compound & case & theory & remark & lg(r/s⁻¹) per free surface site, gas → TS, 1 Torr, 100 °C & lg(r/s⁻¹) per free surface site, gas → TS, 1 Torr, 200 °C & lg(r/s⁻¹) per free surface site, gas → TS, 1 Torr, 300 °C & lg(r/s⁻¹) per free surface site, gas → TS, 1 Torr, 400 °C \\
\hline
clean (10-10) surface of GaN & reaction H2 → H* + H* (dissociative adsorption), A = 0.99 nm² per surface cell & transition-state theory on HSE06-D3(BJ)//r2SCAN+rVV10 & r2SCAN+rVV10 missed its lab check on barriers & 4.0 & 3.8 & 3.8 & 3.7 \\